DFT results

orthorhombic rubidium potassium gold antimonide (RbKAuSb) (Amm2, no. 38) by r2SCAN -> lattice constant a 6.777 Å, lattice constant b 10.76 Å, lattice constant c 7.921 Å
tetragonal iron manganese tin nitride (Fe₂MnSnN) (P4/mmm, no. 123), copper replacing iron (Cu_Fe), 1/12 substitution by PBEsol (remark: doubtful) -> lattice constant a 3.856 Å, lattice constant c 3.766 Å, mean distance from the doped site to its 2 nearest neighbours 1.994 Å, change in volume per atom -0.640 %